Computed values

Formula & Symmetry & Case & Method & Result \\
\hline
AlGaO3 & R3m, no. 160 & +2% biaxial strain in the (0001) plane, other dimensions held & GGA-PBEsol & nearest-neighbor distance averaged over all atoms 1.926 Å; shortest O–X distance (X in the first shell) 1.818 Å; longest O–neighbour distance in the first coordination sphere 2.077 Å \\
Sc2Ge2Te5 & P-3m1 & +4.5% shear strain between [1-100] and [0001] & rev-vdW-DF2 & nearest-neighbor distance averaged over all atoms 2.909 Å; shortest Sc–X distance (X in the first shell) 2.839 Å; longest Sc–neighbour distance in the first coordination sphere 3.086 Å \\
In4Si3O12 & I-43d, no. 220 & on the lattice of Bi4Si3O12 & GGA-PBEsol & nearest-neighbor distance averaged over all atoms 1.759 Å; In-site bond length averaged over the 3 nearest neighbours 2.109 Å \\
InGaS2 & P63mc & on the lattice of InGaSe2 & PBE+D3(BJ) & nearest-neighbor distance averaged over all atoms 2.493 Å; S-site bond length averaged over the 3 nearest neighbours 2.493 Å \\